We ran r2SCAN on Li₅AlH₂F₆ (P4₃32) and found that its crystallographic density D_x is 2.22 g cm⁻³, its formation energy with respect to competing phases is 54 meV/atom and its crystal binding energy relative to isolated atoms is 4.13 eV per atom.
We ran r2SCAN on Co2Au3Al3 (P4/mmm) and found that its atomic volume is 14 Å³/atom.